{"formula": "bilayer of WSiGeN4 (N-Si-N-W-N-Ge-N from the bottom) sliding from AbBcBbA BcCaCcB to AbBcBbA CaAbAaC stacking", "case": "stacking listed bottom to top, anions in uppercase", "xc": "DFT (LDA)", "remark": "not checked against measurements", "peak interlayer shear stress (out of AbBcBbA CaAbAaC stacking) [MPa]": 586}
{"formula": "a bilayer of MoSSe (Se-Mo-S from the bottom) on MoSSe (S-Mo-Se from the bottom) sliding from AbA BcB to AbA CaC stacking", "case": "under a vertical pressure of 4 GPa, sites lettered from the bottom, anions in capitals", "xc": "r²SCAN+rVV10", "remark": "not checked against measurements", "peak interlayer shear stress [MPa]": 1039, "2D elastic constant C11 of one layer [N/m]": 132.2, "2D elastic constant C12 of one layer [N/m]": 31.5}